{"formula": "Ru₃Sc₂Sn", "sg": "P3̄m1, No. 164", "xc": "r2SCAN-L", "calculated bandgap energy [eV]": 0.0}
{"formula": "Y3Au2Si", "sg": "P4/mmm", "case": "on the lattice of Y3Au2Ga", "xc": "DFT (PBEsol)", "ρ_0 × λ (∥ c) [10⁻¹⁶ Ω m²]": 21.94}
{"formula": "AsS₂Sc₃Se₄", "sg": "Cm, No. 8", "xc": "HSE06+D3(BJ)", "calculated bandgap energy [eV]": 1.3}
{"formula": "LuOPZn", "sg": "R3̄m, No. 166", "xc": "DFT (PBEsol)", "calculated min. direct gap [eV]": 0.975}